First-principles data

α-MgH2(001) surface in P42/mnm, 15.0 Å thick
functional: PBE
distance between the film's outermost nuclei: 13.79 Å
shortest distance between two atoms: 1.834 Å

rock-salt KH(001) surface, 11.2 Å thick
functional: PBEsol
distance between the film's outermost nuclei: 8.416 Å

δ-TiH2 in Fm-3m, (111) surface, 7.7 Å film
functional: PBE
distance between the film's outermost nuclei: 6.872 Å
shortest distance between two atoms: 1.909 Å

Mg2CdHg2S5(100) surface in I-4m2, 4.1 Å thick
functional: LDA
remark: doubtful: the cells may differ in a second way, such as a distortion that only some of them made, so their differences needn't come from the stated change
distance between the film's outermost nuclei: 6.646 Å

CaHF(110) surface in F-43m, 7.6 Å thick
functional: PBEsol
distance between the film's outermost nuclei: 5.877 Å
shortest distance between two atoms: 2.216 Å

YbH2 in Pnma, (110) surface, 5.9 Å film
functional: PBEsol
distance between the film's outermost nuclei: 5.525 Å
shortest distance between two atoms: 2.107 Å

KAlF4(100) surface in I-4m2, 11.0 Å thick
functional: PBE
distance between the film's outermost nuclei: 10.30 Å

K4PtNiH4(110) surface in P4/mmm, 5.7 Å thick
functional: PBEsol
distance between the film's outermost nuclei: 2.971 Å
shortest distance between two atoms: 1.564 Å

YSeH(11-20) surface in P-6m2, 3.8 Å thick
functional: PBEsol
distance between the film's outermost nuclei: 2.479 Å
shortest distance between two atoms: 2.099 Å

Na2PtH6(110) surface in Fm-3m, 5.1 Å thick
functional: r2SCAN
distance between the film's outermost nuclei: 4.690 Å
shortest distance between two atoms: 1.627 Å

Cs3HBr2(11-20) surface in P-6m2, 7.3 Å thick
functional: PBE
distance between the film's outermost nuclei: 5.023 Å
shortest distance between two atoms: 2.978 Å

LaScH4 in R-3m, (11-20) surface, 5.5 Å film
functional: PBE
distance between the film's outermost nuclei: 4.016 Å
shortest distance between two atoms: 1.999 Å